Crystal, Space group, Method, Result, experiment
ReO2Cl3, P-1, r2SCAN+rVV10, net magnetic moment 0.00 μB/atom, -
Pb2HfF8, Pnma, DFT-r2SCAN, calculated band gap 6.08 eV, -
GdReO4I2, I-4m2, r2SCAN+rVV10, calculated band gap 1.80 eV, -
Sr2(OH)3F, P2_1, r2SCAN+rVV10, net magnetic moment 0.00 μB/atom, -
SrRh6As4, P-6m2, DFT-r2SCAN, density 9.57 g/cm³; energy above competing phases 15 meV/atom; cohesive energy 4.85 eV/atom; states at Fermi level 0.48 per eV per atom, -
MgAu4Sn5, Pmc2_1, DFT-r2SCAN, volume 23.5 Å³/atom, -
MnNi7H2, Fm-3m, DFT-r2SCAN, net magnetic moment 0.78 μB/atom, -
mercury chromium sulfide, Fd-3m, r2SCAN+rVV10, net magnetic moment 0.86 μB/atom, saturation moment per atom = 0.764 μB (spinel)
LaCoNi4, P-6m2, DFT-r2SCAN, largest atomic moment 1.77 μB; magnetisation 0.42 T; size of the spin polarisation at Fermi level 63 %; lead of parallel spins over the best other order 21 meV per magnetic atom, -
sodium ozonide, Imm2, DFT-HSE06, calculated band gap 3.36 eV, -
MgOsB, Fddd, DFT-PBE, formation energy -0.15 eV/atom, -
Np2Ti, P6/mmm, DFT-r2SCAN, volume 18.9 Å³/atom, -